Simulation summary

isotropic Eliashberg theory in r²SCAN gives Nb5Sb4 [I4/m, tetragonal] a superconducting temperature by isotropic Eliashberg theory in r2SCAN of 0.1 K. In experiments on it, the superconducting temperature is 8.6 K.
isotropic Eliashberg theory in r²SCAN gives Sn3Ga2Sm3 [Cmcm, orthorhombic] a superconducting temperature by isotropic Eliashberg theory in r2SCAN of 0.0 K.
isotropic Eliashberg theory in r²SCAN gives Sn3ZnBa [I4mm, tetragonal] a superconducting temperature by isotropic Eliashberg theory in r2SCAN of 1.1 K.
isotropic Eliashberg theory in r²SCAN predicts that Sc3CO2 [Immm, orthorhombic] has a superconducting temperature by isotropic Eliashberg theory in r2SCAN of 0.0 K.
isotropic Eliashberg theory in r²SCAN predicts that BaPb6Sn2 [P4/mmm] has a superconducting temperature by isotropic Eliashberg theory in r2SCAN of 3.0 K.
isotropic Eliashberg theory in r²SCAN gives Sc5Ge3 [P63/mcm, hexagonal] a superconducting temperature by isotropic Eliashberg theory in r2SCAN of 0.0 K.
isotropic Eliashberg theory in r²SCAN predicts that SnRhTh [P-62m, hexagonal] has a superconducting temperature by isotropic Eliashberg theory in r2SCAN of 0.0 K.
isotropic Eliashberg theory in r²SCAN gives Ca2NiPd2 [Cmce] a superconducting temperature by isotropic Eliashberg theory in r2SCAN of 0.0 K.